Calculated properties

1. LaPtAs (P-6m2): r2SCAN electronic DOS in a window of about ±0.2 eV centered on the Fermi energy 0.325 states/eV per atom, Fermi velocity averaged over the Fermi surface 3.435 10⁵ m/s, Drude ħω_p (rms average over x, y and z) 2.378 eV, basal-plane Drude plasma energy ħω_p 2.558 eV, Drude plasma frequency for light polarized along c 1.970 eV, ρ0λ averaged over transport directions 37.54 10⁻¹⁶ Ω m²
2. NbNiCo4 (F-43m): r2SCAN electronic DOS in a window of about ±0.2 eV centered on the Fermi energy 1.150 states/eV per atom, spin polarization near the Fermi level -58.00 %, largest local magnetic moment (spin contribution) 1.780 μ_B
3. Ca2Al3Ge (P-6m2): HSE06 electronic DOS in a window of about ±0.2 eV centered on the Fermi energy 0.349 states/eV per atom
4. Sc2Co3Al (R-3m): HSE06 (remark: doubtful: it relaxed to a cell whose proportions differ from the given one's by over 8%) electronic DOS in a window of about ±0.2 eV centered on the Fermi energy 0.415 states/eV per atom
5. ScTi2Al4 (I4/mmm): r2SCAN+rVV10 electronic DOS in a window of about ±0.2 eV centered on the Fermi energy 0.838 states/eV per atom
6. ZnSbAs (P3m1): mBEEF electronic DOS in a window of about ±0.2 eV centered on the Fermi energy 0.361 states/eV per atom, Fermi velocity averaged over the Fermi surface 9.538 10⁵ m/s
7. V2Ta (P-3m1), at the lattice parameters of V2W: LDA electronic DOS in a window of about ±0.2 eV centered on the Fermi energy 1.453 states/eV per atom, Fermi velocity averaged over the Fermi surface 3.152 10⁵ m/s
8. TaNb2S2Se4 (P3m1), at the lattice parameters of TaPt2S2Se4: HSE06 electronic DOS in a window of about ±0.2 eV centered on the Fermi energy 0.647 states/eV per atom
9. Sc2Ni2Ge (Immm), +3% isotropic strain within the (010) plane: r2SCAN electronic DOS in a window of about ±0.2 eV centered on the Fermi energy 0.655 states/eV per atom, strain energy Es 18.80 meV/atom, mean in-plane stress (negative in compression) 6.182 GPa
10. rock-salt GaP (Fm-3m): r2SCAN electronic DOS in a window of about ±0.2 eV centered on the Fermi energy 0.513 states/eV per atom, Fermi velocity averaged over the Fermi surface 8.159 10⁵ m/s
11. AuNi2Zn (I-4m2), at the lattice parameters of AuCu2Zn: HISS electronic DOS in a window of about ±0.2 eV centered on the Fermi energy 0.407 states/eV per atom, spin polarization near the Fermi level -45.91 %, largest local magnetic moment (spin contribution) 0.985 μ_B
12. NbSnS2Se2 (P-6m2), at 1 GPa: TPSS electronic DOS in a window of about ±0.2 eV centered on the Fermi energy 0.572 states/eV per atom
13. Mg2Ni4AsP3 (Amm2), +3.6% shear deformation between [100] and [001]: r2SCAN+rVV10+SOC electronic DOS in a window of about ±0.2 eV centered on the Fermi energy 0.418 states/eV per atom, strain energy Es 1.777 meV/atom, τ 1.193 GPa
14. YBaCuFeO5 (P4mm), ε_[001] = -1%, uniaxial: PBEsol (remark: not the ground state) electronic DOS in a window of about ±0.2 eV centered on the Fermi energy 0.248 states/eV per atom, spin polarization near the Fermi level -7.03 %, largest local magnetic moment (spin contribution) 3.206 μ_B, strain energy Es 0.380 meV/atom, σ (uniaxial, tension positive) -0.979 GPa
15. Rh2GaGe (Fm-3m), at the lattice parameters of Co2GaGe: revTPSS electronic DOS in a window of about ±0.2 eV centered on the Fermi energy 0.804 states/eV per atom, Fermi velocity averaged over the Fermi surface 2.968 10⁵ m/s
16. NbAuIn2 (P4/mmm): r2SCAN+SOC electronic DOS in a window of about ±0.2 eV centered on the Fermi energy 0.291 states/eV per atom, Fermi velocity averaged over the Fermi surface 5.348 10⁵ m/s